DFT results

Σ11 (113)[11̄0] symmetric tilt grain boundary in L1₂ Al₃Sc with Mn at the Sc site, 0.9 at/nm² of solute / r²SCAN + Landauer transport (remark: this method missed its lab check on pure metals' clean boundaries; what a magnetic solute adds depends strongly on the functional; may not be converged) / RA of the spin-up channel alone 3.37 fΩ m² / specific resistance of the spin-down channel 3.39 fΩ m²
Mn at the Σ7 (321)[-111] symmetric tilt grain boundary in bcc Mo, substituting for Mo, 5.38 solute atoms per nm² / PBEsol + Landauer transport (remark: the same calculation in r2SCAN missed its lab check on pure metals' clean boundaries; the solute changed the boundary's structure; the functionals differ widely on the added resistance; what a magnetic solute adds depends strongly on the functional; the functionals differ on the solute's moment; may not be converged) / RA of the spin-up channel alone 1.78 fΩ m² / specific resistance of the spin-down channel 1.51 fΩ m²
Ni at the Σ3 (111)[1-10] symmetric tilt grain boundary (coherent twin) in fcc Rh, substituting for Rh, 1.33 solute atoms per nm² / LDA + Landauer transport (remark: the same calculation in r2SCAN missed its lab check on pure metals' clean boundaries; what a magnetic solute adds depends strongly on the functional; the functionals differ on the solute's moment; may not be converged; its magnetic state is unsure) / RA of the spin-up channel alone 0.217 fΩ m² / specific resistance of the spin-down channel 0.217 fΩ m²